crystal, symmetry, case, method, remark, result, experiment
Nb3SeTe7W, #160, -, OFR2, doubtful: it includes the strain energy of another functional's geometry, formation energy from the elements -0.4 eV/atom, -
C3Cr2Hf2, #160, +1% equibiaxial strain in (10-10), GGA-PBEsol, "doubtful: the average over energy may be far from the value at the Fermi level itself, and can even change the other way", density of states within about 0.2 eV of the Fermi energy 0.318 states/eV per atom, -
Be7HgS6Se2, #156, -, r²SCAN, -, average volume per atom 16 Å3/atom, -
LaMg2P3Zn, #194, -, r²SCAN, -, calculated energy band gap 0.8 eV, -
L10 FeNi, P4/mmm, at 2 GPa, GGA-PBEsol, -, density of states within about 0.2 eV of the Fermi energy 0.635 states/eV per atom; Fermi-surface average of vF 4.489 10⁵ m/s; DOS spin polarization near EF -26.43 %; maximum spin magnetic moment on a single atom 2.493 Bohr magnetons, "Fe0.5Ni0.5 (alloy, Fm-3m) at ambient pressure: ordered moment = 2.54 μB (single crystal, for Fe, 300 K, disordered, neutron scattering)"
NiAs-type TeZr, #194, -, r²SCAN, -, density of states within about 0.2 eV of the Fermi energy 0.384 states/eV per atom, -
CoGePtSi, #99, -, r²SCAN, -, incompressibility 178 GPa, -
AuCsHgTe2, #67, -, GGA-PBEsol, -, average volume per atom 36 Å3/atom, -